First-principles data

crystal & space group & method & result \\
\hline
PdNiAs$_4$ & P2$_1$/c & r2SCAN & bare intraband plasma frequency ħω_p 2.29 eV; minimum unscreened plasma energy over polarizations 2.17 eV; lowest plasmon energy 20.09 eV; absorptance averaged over the solar spectrum in the opaque limit 42 %; T$_{vis}$ of a 10 nm film 12 %; energy width ΔE of the hyperbolic window 0.00 eV \\
Sn$_2$ZrHf$_3$C$_2$ & P3m1 & r2SCAN & minimum hafnium–carbon bond distance d$_{min}$ 2.27 Å; minimum zirconium–carbon bond distance d$_{min}$ 2.32 Å; minimum hafnium–tin bond distance d$_{min}$ 3.06 Å \\